HISS run on an O vacancy with 2 N in place of 2 O beside it near the interface of amorphous Al2O3 on amorphous InGaZnO4, 0.2 Å into the amorphous InGaZnO4 from interface 1 (remark: one site in one model; one charge is only metastable; the defect moves or rebonds away from this site; includes a wider rearrangement of the stack; an unsure charge correction; the same calculation in HSE06 missed its lab check) finished: (+4/+3) charge transition level above the a-InGaZnO4 VBM = 3.71 eV
HISS run on O vacancy with added S near the amorphous SiO2/amorphous InGaZnO4 interface (model 2), at a depth of 0.5 Å in amorphous InGaZnO4 from interface 1 (remark: one site in one model; a metastable level in HSE06; includes a wider rearrangement of the stack; the same calculation in HSE06 missed its lab check) finished: (+2/+1) charge transition level above the a-InGaZnO4 VBM = 2.53 eV, (+1/0) charge transition level above the a-InGaZnO4 VBM = 1.17 eV
r2SCAN run on a-HfO2/a-InGaZnO4 interface with a nearby oxygen vacancy, mixed Ga/In/Zn coordination (1/1/1), 6.5 Å inside a-InGaZnO4 from interface 2 (remark: one site in one model; the glass itself may hold the carrier; a nearby site is lower; a lower state of another sort isn't counted; a lower structure may be missing; the same calculation in HSE06 missed its lab check) finished: (+2/0) charge transition level above the a-InGaZnO4 VBM = 1.20 eV